NbRhGe (F-43m) / revM11 / calculated band gap: 5.86 eV